DFT results

compound, symmetry, functional, remark, result, lab value
DyRbO₂, R3̄m, r²SCAN, 4f moments left out, magnetic moment per atom 0.00 μB/atom, -
BeNbSi, P6₃/mmc, r²SCAN, -, density 5.58 g/cm3; atomisation energy per atom 5.41 eV atom⁻¹; DOS at EF 0.32 per eV per atom, -
SnHgCs₂, P6̄2m, r2SCAN+rVV10, -, magnetic moment per atom 0.00 μB/atom, -
OsMgSi, Pnma, r²SCAN, -, formation energy -0.38 eV atom⁻¹, -
Bi₂AgCs₄Fr, R3̄m, r2SCAN+rVV10, -, formation energy -0.48 eV atom⁻¹, -
MnWI5, C2/m, r2SCAN+U+rVV10, -, volume per atom 38.1 Å³/atom, -
Y2NiAl4Si2, I4/mmm, r²SCAN, -, magnetic moment per atom 0.00 μB/atom, -
LuSc2Te2Br5, P-1, r2SCAN+D4, -, relative mass loss Δm/m0 for the first Br removal step 4.3 %, -
CdCoTc2O6, R3, r2SCAN+U, -, volume per atom 11.6 Å³/atom, -
W3P, I-42m, PBE, -, magnetic moment per atom 0.00 μB/atom, -
CdBaLi₂S₃, P6₃mc, r2SCAN+rVV10, -, density 3.66 g/cm3; atomisation energy per atom 3.79 eV atom⁻¹, -
manganese(III) sulfate (Mn₂(SO₄)₃), P2₁2₁2₁, r2SCAN+U, -, formation energy -1.65 eV atom⁻¹, Mn2(SO4)3 (phase not stated): formation enthalpy = -666.9 kcal/mol (298 K)